formula & system & method & remark & out-of-plane polarization in the film's middle as a share of the bulk's [%] \\
\hline
wurtzite-phase Al0.67Sc0.33N (0001) layer between two grounded Ti-terminated TiN (111) contacts & 8 cation planes thick, ordered alloy with zigzag chains of the rarer cation, at +1% biaxial strain, rock-salt TiN strained to fit the film, abrupt single-domain model & r²SCAN+rVV10 & not checked against measurements & 108 \\
(001)-oriented SrRuO3/P4mm-BaTiO3/SrRuO3 heterostructure with SrO-terminated electrodes under short-circuit boundary conditions & 17 cation planes thick, ending in TiO2, at -2.2% biaxial strain, cubic perovskite SrRuO3 strained to fit the film, abrupt single-domain model & r²SCAN+rVV10 & not checked against measurements; a band edge is near the Fermi level in r2SCAN+rVV10, so carriers may spill into the film & 78 \\
tetragonal P4mm PbTiO3(001) slab between two Ir-terminated IrAl(001) contacts held at the same potential & 17 cation planes thick, ending in PbO, CsCl-type IrAl strained to fit the film, abrupt single-domain model & r²SCAN+rVV10 & not checked against measurements; the electrode is strained by up to 8.3% & 100 \\
a shorted capacitor of wurtzite Al0.75Sc0.25N (0001) between Ni(111) electrodes & 8 cation planes thick, ordered alloy with zigzag chains of the rarer cation, fcc Ni strained to fit the film, abrupt single-domain model & r²SCAN+rVV10 & not checked against measurements & 101 \\
orthorhombic (Pca2_1) HfO2(001) ferroelectric capacitor with N-terminated NbN(111) electrodes at zero bias & 8 cation planes thick, rock-salt NbN strained to fit the film, abrupt single-domain model, polarization counted from cubic fluorite & r²SCAN+rVV10 & not checked against measurements; an electrode reconstructed & 119 \\
ferroelectric o-phase (Pca21) Hf0.5Zr0.5O2 (001) layer between two grounded W (110) contacts & 8 cation planes thick, ordered alloy, bcc W strained to fit the film, abrupt single-domain model, polarization counted from cubic fluorite, with 1/2 O removed and 1/2 F added for each outermost cation at its top interface, polarized away from the top interface & r²SCAN+rVV10 & not checked against measurements & 112 \\
wurtzite Ga0.67Sc0.33N(0001) capacitor with short-circuited Pt(111) electrodes & 8 cation planes thick, ordered alloy with zigzag chains of the rarer cation, fcc Pt strained to fit the film, abrupt single-domain model & r²SCAN+rVV10 & not checked against measurements & 101 \\
tetragonal PbTiO3(001) thin film (space group P4mm) with vanadium (001) top and bottom electrodes shorted together & 16 cation planes thick, ending in TiO2 below and PbO above, bcc V strained to fit the film, abrupt single-domain model, polarized away from the top interface & r²SCAN+rVV10 & not checked against measurements; the electrode is strained by up to 7.9%; carriers spilled into the film in r2SCAN+rVV10, so barriers and fields reflect a pinned band edge, not the interface & 94 \\
wurtzite Al0.67Sc0.33N(0001) capacitor with short-circuited Al(111) electrodes & 8 cation planes thick, ordered alloy with zigzag chains of the rarer cation, fcc Al strained to fit the film, abrupt single-domain model, with 1 N added for each outermost cation at its top interface, polarized toward the top interface & r²SCAN+rVV10 & not checked against measurements; an electrode reconstructed; a band edge is near the Fermi level in r2SCAN+rVV10, so carriers may spill into the film & 96 \\
metal-ferroelectric-metal stack of (001)-oriented Pca2_1 Hf0.5Zr0.5O2 and Si-terminated CoSi2(001) at zero bias & 16 cation planes thick, ordered alloy, fluorite-type CoSi2 strained to fit the film, abrupt single-domain model, polarization counted from cubic fluorite & r²SCAN+rVV10 & not checked against measurements; the electrode is strained by up to 5.1% & 100 \\
short-circuited IrAl(110)/wurtzite AlN(0001)/IrAl(110) capacitor & 8 cation planes thick, CsCl-type IrAl strained to fit the film, abrupt single-domain model & r²SCAN+rVV10 & not checked against measurements; the electrode is strained by up to 5.8% & 100 \\
tetragonal KNbO3(001) thin film (space group P4mm) with aluminum (001) top and bottom electrodes shorted together & 16 cation planes thick, ending in NbO2 below and KO above, fcc Al strained to fit the film, abrupt single-domain model, polarized toward the top interface & r²SCAN+rVV10 & not checked against measurements; an electrode reconstructed; carriers spilled into the film in r2SCAN+rVV10, so barriers and fields reflect a pinned band edge, not the interface & 79 \\
wurtzite GaN(0001) capacitor with short-circuited Ir(111) electrodes & 8 cation planes thick, fcc Ir strained to fit the film, abrupt single-domain model & r²SCAN+rVV10 & not checked against measurements & 101 \\
short-circuited CoSi2(110)/wurtzite AlN(0001)/CoSi2(110) capacitor & 8 cation planes thick, fluorite-type CoSi2 strained to fit the film, abrupt single-domain model & r²SCAN+rVV10 & not checked against measurements & 102 \\
wurtzite AlN(0001) capacitor with short-circuited Pt(001) electrodes & 8 cation planes thick, fcc Pt strained to fit the film, abrupt single-domain model & r²SCAN+rVV10 & not checked against measurements & 100 \\
(001)-oriented SrRuO3/P4mm-PbTiO3/SrRuO3 heterostructure with RuO2-terminated electrodes under short-circuit boundary conditions & 21 cation planes thick, ending in PbO, cubic perovskite SrRuO3 strained to fit the film, abrupt single-domain model & r²SCAN+rVV10 & not checked against measurements; carriers spilled into the film in r2SCAN+rVV10, so barriers and fields reflect a pinned band edge, not the interface & 82 \\